Simulation summary

PBEsol predicts that a freestanding [111]-oriented nanowire, 0.47 nm in diameter, of cubic Co [Fm-3m] (10-atom repeat unit) has a fractional coordination loss 1 − ⟨Z⟩/Z_bulk of the ideal cut (neighbors within 2.94 Å) of 50 % and a ratio of undercoordinated to total atoms Nuc/N_tot for the ideal bulk truncation of 100 %.

HSE06-D3(BJ) on r²SCAN+rVV10 geometries predicts that one C atom on defective freestanding ML 1H-MoS2 (single S vacancy in the top plane) (arriving from the lower side, at its landing site) (remark: bonds of the sheet break open) has a theoretical Eg at Γ (80-atom periodic sheet) of 1.82 eV.

r²SCAN+rVV10//rev-vdW-DF2 predicts that the reaction H2* → 2 H* on Ir(111) precovered with 5.8 N per nm² (1.03 nm² cell) (remark: not checked against measurements; a stray imaginary mode, so a lower structure may lie near) has a ΔEr (each adsorbed species calculated separately) of -1.08 eV.

r²SCAN+rVV10 predicts that m-HfO2(-111), initially bare, θ(HCl) = 5.3 nm⁻² (surface area of 1.31 nm² per cell) (remark: a rebuilt layer, which a real surface needn't reach) has a Bader charge state (average net charge) of newly added Cl attached to 1 Hf of -0.70 e and a mean Cl-Hf bond length for added Cl bonded to 1 Hf of 2.542 Å.

rev-vdW-DF2//r²SCAN+rVV10 predicts that the removal of one surface atom as Nb(g) on initially bare Nb(110), after adsorbing 1.1 I per nm² (0.92 nm² cell) (remark: not checked against measurements; an upper bound) has an energy cost of removal at the easiest site found, with any ligands abstracted from the surface of 8.62 eV.

HSE06 predicts that a Ti-for-Si substitution in orthorhombic Si2N2O [Cmc2_1] (spin magnetic moments of 2 and 1 μB in charge states -2 and -3, respectively, metastable in charge state -2) (remark: one charge is never the lowest (negative U); such energies were too low in their lab check) has a vertical transition energy for radiative electron capture, initial charge state -2 of 1.45 eV, an E_abs for electron photoemission to the conduction band from q = -3 (vertical) of 3.79 eV, a vertical emission energy for radiative hole capture at charge state -3 of 2.81 eV and a vertical excitation energy from the VBM to the defect level, initial charge state -2 of 5.15 eV.

binary-encounter-Bethe (BEB) theory on G0W0 levels//ωB97X-D3(BJ) predicts that gaseous Ru(CO)4(OH2) (name: aquatetracarbonylruthenium) (remark: not checked against measurements) has a total ionisation cross section σ_ion for 8 eV electrons of 0.0427 Å², a total ionisation cross section σ_ion for 10 eV electrons of 0.764 Å², a total ionisation cross section σ_ion for 12 eV electrons of 1.76 Å², a total ionisation cross section σ_ion for 15 eV electrons of 3.09 Å², a total ionisation cross section σ_ion for 20 eV electrons of 6.90 Å² and a total ionisation cross section σ_ion for 30 eV electrons of 13.2 Å².

r²SCAN gives a Ga atom (bonded to 4 O; 2.66 Å from the defect) at an O vacancy (charge 0; the missing O was bonded to 2 Ga and 2 Zn; nearest metals Ga at 1.5 Å, Zn at 1.6 Å, Zn at 2.3 Å, Ga at 2.7 Å and Ga at 3.5 Å) in amorphous indium gallium zinc oxide with an atomic ratio of In:Ga:Zn = 1:3:6 (remark: not checked against measurements; a learned potential made the glass; with the core hole its sign may differ) an initial-state Ga 1s core-level binding energy shift relative to the Ga average in the defect-free film of 0.31 eV and an initial-state contribution to the Ga 1s binding energy shift, referenced to the same atom with no defect present of 0.30 eV.